Computed values

TaGe (Cmcm) by r2SCAN meta-GGA -> heat of formation -0.1 eV/atom
Sr2MnOS3 (P-1) by r2SCAN meta-GGA -> highest magnetic moment on any atom 4.15 Bohr magnetons, magnetisation μ0M 0.00 T, energy gain of the FM state over the most stable alternative spin configuration -70 meV per magnetic atom
NaCoTaO4 (P1, triclinic) by r²SCAN+U -> mass per unit volume 6.77 g/cm³
LiMoCo2B8 (Amm2, orthorhombic) by r2SCAN meta-GGA -> average volume per atom 8 Å3/atom
TaNbO4F2 (P1) by r2SCAN meta-GGA -> net spin moment 0.0 μ_B/atom
Pd5Te4 (P3, trigonal) by r²SCAN+rVV10 -> net spin moment 0.0 μ_B/atom
manganese(II) phosphide (P-3m1, trigonal) by r2SCAN meta-GGA -> mass per unit volume 4.65 g/cm³, formation energy with respect to competing phases 25 meV per atom, cohesion energy 3.82 eV/atom, density of states at the Fermi energy 0.14 per eV per atom [expt.: Mn3P2 (phase not stated): density = 5.12 g/cm³ (291 K)]
(30-31)-oriented Fe6Si2B surface (P-62m, hexagonal) by r2SCAN meta-GGA -> surface formation energy 2.4 J/m2
La2Pd2S5 (P4_2/m, tetragonal) by r²SCAN+rVV10 -> heat of formation -1.6 eV/atom
LaVF7 (P2_1/c, monoclinic) by r²SCAN+U+rVV10 -> heat of formation -3.6 eV/atom
MoRh6Pd (P-6m2, hexagonal) by r2SCAN meta-GGA -> shear modulus G 108 GPa, Young's modulus 288 GPa
MgZrSe3 (Imma, orthorhombic) by r2SCAN meta-GGA -> mass per unit volume 4.54 g/cm³, formation energy with respect to competing phases 38 meV per atom, cohesion energy 4.49 eV/atom